amorphous SiO2 surface with Si-CH3 species at an areal density of 4.1 nm⁻², Al atom (bonded to 3 Cl, and to O of the surface) of intact adsorbed AlCl3, coverage 0.69 × 10¹⁴ cm⁻² / HSE06 ΔSCF on r²SCAN+rVV10 geometries (remark: not checked against measurements; one small patch, and a learned potential made the glass) / Al 2p3/2 BE shift from Al with 3 bonded Cl neighbors in AlCl3 vapor: -2.56 eV
InAs (F-43m) with Be on 1.56% of the In sites (2.8×10²⁰ cm⁻³), periodic array of neutral dopants, at the undoped r2SCAN+rVV10 lattice, no spin-orbit coupling / LAK on r²SCAN geometries (remark: the same calculation in HSE06 missed its lab check) / calculated hole-induced band gap change in the pristine host (jellium model, equal carrier density): 0.002 eV / optical band gap widening (undoped host, same hole concentration, jellium background): 0.242 eV / hole optical effective mass (undoped host, same hole concentration, jellium background): 0.484 m0 / ħω_p (unscreened, undoped host with jellium background, equal hole density): 0.890 eV
Si(111) surface with each topmost Si atom bonded to one H atom, etch step (*Si)SiHCl2 → *SiCl + SiHCl(g) (SiHCl leaving), 1.15 nm² surface cell / r²SCAN+rVV10 (remark: its k-points omit Γ, so the gap may be too wide) / vacuum-referenced highest occupied eigenvalue of the slab prior to the step: -5.32 eV / slab LUMO energy vs. vacuum before the reaction step: -3.88 eV / highest occupied energy level of the slab relative to vacuum after the reaction step and removal of any gaseous product: -5.25 eV / lowest unoccupied orbital energy ε_LUMO of the slab relative to E_vac (post-step, any volatile product removed): -3.83 eV
C15 RbBi2, DFT-r2SCAN optimised crystal structure / r²SCAN + Boltzmann transport with a constant mean free path (remark: not checked against measurements; without dispersion, so weakly bound layers or chains may lie too far apart) / three-axis average of the transverse orbital MR at a field-mean free path product of 100 T nm: 3.6 % / three-axis average of the transverse orbital MR at a field-mean free path product of 1000 T nm: 80 % / orbital LMR at B × MFP = 100 T nm (mean of three axes): 2.4 % / orbital LMR at B × MFP = 1000 T nm (mean of three axes): 46 %
P substituting for B in free-standing single-layer h-BN / HSE (remark: depends on the cell's size; not checked against measurements) / formation energy when neutral (from black P and α-B): 2.99 eV
In-Ga-Zn oxide (amorphous, 1:3:2 metal atomic ratio), O atom (bonded to 3 Ga at 1.87 to 1.88 Å), pristine, quenched model 4 / r²SCAN (remark: such values missed their lab check; a learned potential made the glass) / C_Q (e²qQ/h) of ¹⁷O: 5.91 MHz / asymmetry parameter η of the electric field gradient tensor: 0.13
gaseous ReI4, name: rhenium tetraiodide / ωB97X-D3(BJ) / ZPE correction: 0.069 eV / lowest normal-mode frequency (harmonic): 12 cm-1 / highest normal-mode frequency (harmonic): 262 cm-1
the gas-phase reaction [Bi(OH)3]2 → 2 Bi(OH)3 / a collision-limit estimate on r²SCAN-D4//PBE0-D3(BJ) (remark: not checked against measurements) / common logarithm of an upper bound on the high-pressure-limit rate constant in s⁻¹ at 200 °C: 9.5 / common logarithm of an upper bound on the high-pressure-limit rate constant in s⁻¹ at 300 °C: 11.2 / common logarithm of an upper bound on the high-pressure-limit rate constant in s⁻¹ at 400 °C: 12.4